First-principles data

Cu<sub>2</sub>PSe<sub>4</sub>(101) surface (No. 121), 9.7 Å thick film | HISS | calculated bandgap: 0.00 eV